{"formula": "gaseous CoCp(CO)(OH2)", "case": "name: aqua(carbonyl)(cyclopentadienyl)cobalt", "xc": "ωB97M-V//ωB97X-D3(BJ)", "remark": "the singlet is spin-contaminated, so the true gap may differ much; a ground state's spin is unsure", "relative electronic energy of the singlet (triplet = 0) [eV]": 0.39}